First-principles data

Task: estimate the DFT (PBEsol) result for a neutral Y-on-Ag antisite in SrY2Ag2Al7 (space group C2/m) (36-atom cell).
Answer: density of states within about 0.4 eV of the Fermi energy 0.429 states/eV per atom

Q: What does r2SCAN+D3(BJ)-ATM give for AlSrSi2 (space group P-3m1)?
A: The E_form is -0.38 eV/atom.

Q: What does MS1 give for Sc8C3NS3 (space group R-3m)?
A: The density of states within about 0.4 eV of the Fermi energy is 0.257 states/eV per atom.

Q: What does DFT (LDA) give for a substitutional Bi impurity at the Si site (Bi_Si) (site 2 of 3) in ordered Ge0.625Si0.375 (space group Pm) (1 in 24)?
A: The theoretical HOMO-LUMO gap is 0.000 eV.

Task: estimate the MS0 result for AlCoIrV (space group F-43m).
Answer: density of states within about 0.2 eV of the Fermi energy 0.226 states/eV per atom, ⟨v_F⟩ 1.403 10⁵ m/s, spin polarization P close to the Fermi level 98.44 % and largest on-site spin moment 1.555 μ_B

Q: What does DFT (r2SCAN) give for a substitutional Ga impurity at the Mn site (Ga_Mn) in Bi2Mn2Ca (space group P-3m1) (1 in 12)?
A: The total spin moment per cell is 5.939 μ_B and the largest on-site spin moment is 4.504 μ_B.

Q: What does hybrid DFT (HSE06) give for the (110) surface of YbPb (space group P4/mmm) (10.0 Å film) (remark: doubtful)?
A: The density of states within about 0.2 eV of the Fermi energy is 0.519 states/eV per atom.

Q: What does DFT (PBEsol) give for a substitutional As impurity at the Te site (As_Te) in AlCuSTe (space group Cc) (1 in 10) (remark: doubtful)?
A: The substitution energy is 0.80 eV.

Q: What does HSE12 give for the (010) facet of Sn2BaRb2Se4 (space group C2/m) (8.5 Å film)?
A: The theoretical energy gap is 2.13 eV.

Q: What does DFT (PBEsol) give for Si2SO3 (space group C2)?
A: The E_form is -2.27 eV/atom.

Q: What does DFT (LDA) give for a freestanding sheet of ordered SnS0.5Se0.5 (space group Pmc21) (4 layers)?
A: The cleaving energy is 0.42 J m-2.

Task: estimate the DFT (r2SCAN) result for a neutral missing Mn atom (v_Mn) in MnCaSrSe3 (space group Cmcm) (36-atom cell) (remark: not the ground state).
Answer: mean outward NN displacement Δr around the defect 0.184 Å and maximum displacement of a host atom from its unrelaxed position 0.210 Å

Experiment gives FeSi2 (Cmce) a band gap of 0.89 eV (β, direct, optical absorption).
Task: estimate the GLLB-SC result for FeSi2 (iron disilicide) (space group Cmce).
Answer: theoretical widest DOS gap near the Fermi level E_F 1.142 eV and theoretical HOMO-LUMO gap 1.142 eV

Q: What does r2SCAN+SOC give for ordered TaVSi2As1.5P0.5 (space group I4mm)?
A: The theoretical energy gap is 0.00 eV.

Q: What does DFT (r2SCAN) give for Ga substituting for Zn in Mg3Cd3Zn2O8 (space group C2/m) (1 in 4)?
A: The unit-cell edge length a is 20.50 Å, the cell parameter along the b axis is 3.097 Å, the cell parameter along the c axis is 5.547 Å, the mean dopant–neighbour distance over the 6 closest atoms is 2.071 Å and the relative change in mean atomic volume is 1.137 %.

Task: estimate the DFT (PBEsol) result for the (010) facet of ZnAgAu6Ba2 (space group C2/m) (6.9 Å film).
Answer: work function 4.03 eV

Task: estimate the DFT (r2SCAN) result for a (101) film of Fe6Co2N (about 8 Å thick (on the ordered crystal's own axes), with Ni for the outermost Co).
Answer: total magnetic moment per atom 2.21 μB/atom

Q: What does hybrid DFT (HSE06) give for the (010) surface of TaV5C6 (space group C2/m) (4.4 Å film)?
A: The work function is 4.38 eV.

Q: What does DFT (PBEsol) give for PtGaAl4 (space group I41/amd)?
A: The lowest Γ-point phonon frequency excluding acoustic modes (imaginary reported as negative) is 107.4 1/cm.

Task: estimate the r2SCAN+SOC result for a substitutional Sb impurity at the P site (Sb_P) in Ti4CP2N (space group P-3m1) (1 in 8).
Answer: substitution energy 2.41 eV

Q: What does BEEF-vdW give for a substitutional Si impurity at the P site (Si_P) (next to 3 Al and 1 In) in ordered In0.25Al0.75P0.5As0.5 (space group P1) (1 in 12)?
A: The theoretical widest DOS gap near the Fermi level E_F is 1.211 eV and the theoretical HOMO-LUMO gap is 0.000 eV.

Task: estimate the DFT (LDA) result for BiSb3Se4Te2 (space group Cm).
Answer: theoretical energy gap 0.40 eV

Q: What does DFT (r2SCAN) give for the (100) facet of Ga5NPAs3 (space group Imm2) (7.6 Å film)?
A: The theoretical lowest direct band-gap energy E_dir is 0.497 eV.

Task: estimate the DFT (PBEsol) result for Sn4AuAg3Sb4 (space group Pc).
Answer: mean interatomic distance between gold and its 6 nearest neighbouring atoms 2.864 Å and mean interatomic distance between silver and its 6 nearest neighbouring atoms 2.894 Å

Q: What does hybrid DFT (HSE06) give for the (100) facet of RhLaSiN (space group P4/nmm) (5.9 Å film)?
A: The theoretical energy gap is 0.00 eV.

Task: estimate the r2SCAN+SOC result for a substitutional Au impurity at the Cu site (Au_Cu) (next to 7 La and 2 Ru) in Cu3RuLa4 (space group Pmm2) (1 in 12) (remark: doubtful: it includes the strain energy of another functional's geometry).
Answer: substitution energy -1.46 eV

Task: estimate the DFT (PBEsol) result for the (11-20) facet of La2SbSe (space group R-3m) (11.1 Å film).
Answer: work function 3.03 eV

Q: What does HSE12s give for a neutral Co antisite on the Nb site (Co_Nb) in Co4MoNb (space group R-3m) (36-atom cell)?
A: The density of states within about 0.4 eV of the Fermi energy is 0.328 states/eV per atom, the spin polarization P close to the Fermi level is 9.56 %, the total spin moment per cell is 57.63 μ_B and the largest on-site spin moment is 2.362 μ_B.

Task: estimate the hybrid DFT (HSE06) result for the (001) facet of TlI3 (thallium triiodide) (space group Pnma) (9.6 Å film).
Answer: surface energy per unit area 0.03 J m-2

Task: estimate the DFT (r2SCAN) result for a substitutional Si impurity at the In site (Si_In) (site 2 of 3) in In8AgCa2 (space group P4/mmm) (1 in 32).
Answer: unit-cell edge length a 4.778 Å, cell parameter along the c axis 12.11 Å, mean dopant–neighbour distance over the 12 closest atoms 3.268 Å and relative change in mean atomic volume -0.743 %

Task: estimate the hybrid DFT (HSE06) result for the (100) facet of TlNa2PS4 (space group I-42m) (3.5 Å film).
Answer: surface energy per unit area 0.28 J m-2

Task: estimate the PET-OMat-S (machine-learned potential) result for Ga5Co6Fe (space group Cmmm) (remark: without LO-TO splitting).
Answer: maximum zone-center phonon frequency (no LO-TO splitting) 267 1/cm